- the reaction IrH* → Ir* + H* on Al/Ir-terminated IrAl(110): optB88-vdW//rev-vdW-DF2 (remark: this method puts whole depositions too far uphill) ΔE$_{rxn}$ (species adsorbed separately) -0.09 eV
- the reaction CH3CH* + O* → CH3C* + OH* on Mo(110): harmonic transition-state theory on RPBE//rev-vdW-DF2 log10 of the forward rate constant in site⁻¹ s⁻¹ at 200 °C and unit coverages 2.0, log10 of the forward rate constant in site⁻¹ s⁻¹ at 300 °C and unit coverages 3.9, log10 of the forward rate constant in site⁻¹ s⁻¹ at 400 °C and unit coverages 5.3, 300 °C reverse rate constant per site at unit coverages, log10(k/s⁻¹) 5.6
- zinc-blende SiGe, potassium interstitial defect (K$_{i}$), ordered alloy, lowest-energy configuration along the migration path: GGA-PBEsol (remark: a rival form or path lies close; not checked against measurements) diagonal component of the isotropic elastic dipole tensor, P$_{11}$ = P$_{22}$ = P$_{33}$ (charge state +1, E$_{F}$ at VBM, positive for lattice expansion) 14.3 eV
- amorphous In-Zn oxide (In:Zn = 1:1), O atom (of a hydroxyl; neighbours In at 2.25 Å (which has 5 O), In at 2.31 Å (5 O), In at 2.50 Å (5 O); H at 0.973 Å; 0.97 Å from the defect) at interstitial H (charge -1; as a hydroxyl; nearest metals In at 2.6 Å, Zn at 2.6 Å, In at 2.6 Å, Zn at 2.7 Å and In at 2.9 Å): r²SCAN ΔSCF (remark: a learned potential made the glass; it may ionize in a larger cell; metals trap two of the electrons, and in HSE06 such forms are almost never as stable as charge +1; without the cell's charged background, about 0.2 eV higher per unit of positive charge) ΔBE(O 1s) relative to the O mean in the defect-free film 1.07 eV
- adlayer of atomic Si on Si-terminated TiSi(210) (axes b < c < a), A = 0.97 nm²: RPBE//rev-vdW-DF2 (remark: not checked against measurements; lies above a mixture of thinner and denser layers in rev-vdW-DF2) E$_{f}$ per adsorbate at 4.1 nm⁻² (average, referenced to SiH$_{4}$(g) and H$_{2}$(g)) 0.05 eV, E$_{f}$ per adsorbate at 6.2 nm⁻² (average, referenced to SiH$_{4}$(g) and H$_{2}$(g)) 0.07 eV, E$_{f}$ per adsorbate at 8.2 nm⁻² (average, referenced to SiH$_{4}$(g) and H$_{2}$(g)) 0.08 eV, E$_{f}$ per adsorbate at 10.3 nm⁻² (average, referenced to SiH$_{4}$(g) and H$_{2}$(g)) 0.04 eV, E$_{f}$ per adsorbate at 12.3 nm⁻² (average, referenced to SiH$_{4}$(g) and H$_{2}$(g)) 0.04 eV
- ScAg$_{4}$ (space group #87), r2SCAN-relaxed structure: r²SCAN with spin–orbit coupling + Boltzmann transport with a constant mean free path (remark: not checked against measurements) orbital MR (B ⊥ I, Bλ = 100 T nm, three-axis average) 1.1 %, orbital MR (B ⊥ I, Bλ = 1000 T nm, three-axis average) 30 %, longitudinal Lorentz-force magnetoresistance Δρ/ρ$_{0}$ (three-axis mean, B × mean free path = 100 T nm) 0.64 %, longitudinal Lorentz-force magnetoresistance Δρ/ρ$_{0}$ (three-axis mean, B × mean free path = 1000 T nm) 15 %
- am-Ga$_{2}$O$_{3}$, O atom (bonded to 3 Ga; 2.33 Å from the defect) at an O vacancy (charge +2; the missing O was bonded to 3 Ga; nearest metals Ga at 2.4 Å, Ga at 2.5 Å, Ga at 2.6 Å, Ga at 3.5 Å and Ga at 3.5 Å): r²SCAN (remark: such values missed their lab check; a learned potential made the glass; includes a lasting rearrangement of the glass) C_Q(¹⁷O) 3.76 MHz, quadrupolar asymmetry 0.16
- Ag at the Σ5 (210)[001] symmetric tilt grain boundary in fcc Ir, substituting for Ir, 6.05 solute atoms per nm²: PBEsol + Landauer transport (remark: the same calculation in r2SCAN missed its lab check on pure metals' clean boundaries; may not be converged) segregation-induced change in GB specific resistance 0.356 fΩ m², RA product 0.804 fΩ m², 1 − T̄ (T̄ = mean electron transmission probability) 62.4 %, area-normalised Landauer conductance, G/A 0.7768 ×10¹⁵ S/m²
- polar orthorhombic (Pca21) HfO$_{2}$ with Ba on 3.12% of the cation sites and compensating vacancies on 1.56% of the O sites, (001)-oriented film at -2% epitaxial strain, biaxial, one Hf$_{31}$BaO$_{63}$ special quasirandom structure, uniform switching through the t-phase: r²SCAN+rVV10 (remark: this method missed its lab check; the tetragonal structure is distorted; real films switch at far lower fields) intrinsic coercive field for forward switching, from the steepest slope of the energy path 24.6 MV/cm, intrinsic coercive field for backward switching, from the steepest slope of the energy path 10.8 MV/cm
- the gas-phase dissociative ionization e⁻ + IrH3 → IrH2 + H⁺ + 2 e⁻: PBE0-D3(BJ)//ωB97X-D3(BJ) (remark: not checked against measurements) 0 K thermochemical threshold energy 16.71 eV
- amorphous Ta2O5 with 4.7 OH per nm², reaction C5H7O2* + H* → Hacac at a full inhibitor layer of acetylacetone (enol) (bound by Hacac + OH* → C5H7O2* + H2O; 3.1 per nm²), 1.27 nm² cell: rev-vdW-DF2//r²SCAN+rVV10 (remark: r2SCAN+rVV10 missed its lab check on layers' densities and losses; a higher saddle may lie on the way; one patch of a glass that a learned potential made; other bonds change too; the slab has a lower form) E$_{a}$ 1.11 eV
- Rh(211) with adsorbed cyclo-C(CH$_{3}$)CH$_{2}$CH$_{2}$CHCH: rev-vdW-DF2 Bader charge on the adsorbate (net) -0.04 e, Δφ on adsorption at 1.07 nm² per adsorbate -0.86 eV, maximum harmonic vibrational wavenumber of the adsorbate 3075 1/cm
- polar Pca21 ZrO$_{2}$ containing 12.5 Y atoms per 100 cation sites and 3.12 compensating vacancies per 100 O sites (dopants successively filling adjacent cation sheets normal to [001]), σ = 0, Zr$_{28}$Y$_{4}$O$_{62}$ supercell: GGA-PBEsol (remark: not checked against measurements; the polar phase is strongly distorted) bulk modulus (Voigt–Reuss–Hill average) 197 GPa, Hill-averaged shear modulus 82 GPa
- bare TiN(100), C atom (bonded to 3 H and O) of intact adsorbed SiMe3(OMe), coverage 0.86 per nm²: r²SCAN ΔSCF on r²SCAN+rVV10 geometries (remark: not checked against measurements; the hole is probably overscreened in this small cell) core-level C 1s binding-energy shift (relative to C bonded to 3 H and O in gaseous SiMe3(OMe), after adding the adsorbate-free surface's work function) -1.64 eV, final-state (screening) part of the C 1s shift (relative to C bonded to 3 H and O in gaseous SiMe3(OMe), after adding the adsorbate-free surface's work function) -2.35 eV
- initially bare MgO(100), after adsorbing 2.8 HF per nm², 1.41 nm² cell: r²SCAN+rVV10 (remark: a rebuilt layer, which a real surface needn't reach; from a provisional projection) mean H-O ICOHP for added hydrogen bonded to 1 O -9.63 eV, ICOBI-derived mean bond order of H–O bonds formed by added H having 1 O in the first coordination shell 0.76
- the reaction MoH2Cp2* → MoH2(Cp)* + (Cp)* on Si-terminated hexagonal MoSi2(10-11): harmonic transition-state theory on optB88-vdW//rev-vdW-DF2 (remark: the same calculation in rev-vdW-DF2 missed its lab check on barriers; DFT didn't follow the whole path) log10(k$_{1}$/s⁻¹), forward step, T = 200 °C 1.4, log10(k$_{1}$/s⁻¹), forward step, T = 300 °C 3.6, log10(k$_{1}$/s⁻¹), forward step, T = 400 °C 5.1, 300 °C reverse rate constant per site at unit coverages, log10(k/s⁻¹) -9.0, log10 of the reactive sticking probability at 300 °C -2.2